DFT results

Within DFT-PBEsol, Cu4Ga4Li3MgSc3 (R3m, #160) is found to have a volume of 15.0 Å³/atom.

Within DFT (r2SCAN), Cs2GeSi (P23) is found to have a volume of 40.1 Å³/atom.

yttrium copper iron oxide (Y2CuFeO5) (Pmn21, #31) was studied in hybrid DFT (HSE06), where its volume equals 13.7 Å³/atom.

Within r2SCAN+U+rVV10, cobalt niobium fluoride (CoNbF6) (R-3, #148) is found to have a volume of 13.0 Å³/atom.